First-principles data

crystal	symmetry	system	theory	average DOS within approximately ±0.4 eV of the Fermi level [states/eV per atom]	strain energy Es [meV/atom]	σ (uniaxial, tension positive) [GPa]
Ni5Pd2IrSi8	Pm, monoclinic	uniaxial strain ε = +0.75% along [100]	GGA-PBE	0.308	0.355	1.070